DFT results

crystal  symmetry  system  functional  remark  ΔE_sub [eV]
NbLi₃O₄  I4̄3m, No. 217  Al replacing Nb, 1/4 substitution  r2SCAN  -  5.0
Sn₃HfS₂Se₆  P2/m, No. 10  Te replacing S, 1/4 substitution  HSE06+D3(BJ)  doubtful: it includes the strain energy of another functional's geometry  0.9
ordered Mg₀.₅Zn₁.₅SnO₄  C2/m, No. 12  S replacing O (next to 1 Mg, 2 Sn and 1 Zn), 1/16 substitution  r²SCAN+D3(BJ)  doubtful: it includes the strain energy of another functional's geometry  3.2
Li₄HF₃  Pm3̄m, No. 221  Cl replacing F, 1/12 substitution  PBEsol  -  3.3
GaIn₂P₃  P2₁, No. 4  Al replacing Ga, 1/4 substitution  HSE06  doubtful: it includes the strain energy of another functional's geometry  -0.5
ordered ReS₁.₅Te₀.₅  P1̄, No. 2  Cl replacing S (site 2 of 3), 1/18 substitution  r²SCAN+rVV10  doubtful: it includes the strain energy of another functional's geometry  1.6
Ag2GaAl4  R-3m  Pb substituting for Ag, 1 in 8  r²SCAN+SOC  doubtful: it includes the strain energy of another functional's geometry  1.6
ordered Sn₀.₃₇₅Ge₀.₆₂₅Se₀.₁₂₅Te₀.₈₇₅  P1, No. 1  Sb replacing Te (site 2 of 7), 1/14 substitution  HSE06  doubtful: it includes the strain energy of another functional's geometry  0.7